Calculated properties

Calculations on a sheet of triclinic InSe₃ in P1, No. 1 (layer count 2) with HSE06+D3 yield a calculated lowest direct bandgap of 1.659 eV.
With TASK, we obtain for a (0001) film of LaBr₃ (about 11 Å thick, with chlorine in place of the outermost bromine) a calculated lowest direct bandgap of 3.915 eV.
Calculations on a sheet of monoclinic BiInSb₂Se₆ in Cm, No. 8 (1L) with HSE06+D3 yield a calculated lowest direct bandgap of 1.642 eV and a mh* (harmonic average over directions) of 0.769 m_0.
With HSE, we obtain for orthorhombic CsGaBr₄ in Pnma, No. 62 a calculated lowest direct bandgap of 4.775 eV.
Calculations on orthorhombic Al₂Se₃ in Imm2, No. 44 with HSE yield a calculated lowest direct bandgap of 2.509 eV. Measurements on Al2Se3 (defect wurtzite, P63mc) find a band gap of 3.1 eV (300 K).
With r²SCAN+D3(BJ)-ATM, we obtain for a (010) slab of monoclinic KNaTl₂O₂ in Cm, No. 8 (3.5-Å-thick slab) a calculated lowest direct bandgap of 2.219 eV.
Calculations on rhombohedral ordered Cs₀.₈K₀.₂H in R-3m, No. 166 with N12-SX yield a calculated lowest direct bandgap of 3.322 eV.
With HSE12, we obtain for a sheet of Sn3Ge2Se10 in C2/m (1 layer) a calculated lowest direct bandgap of 1.161 eV.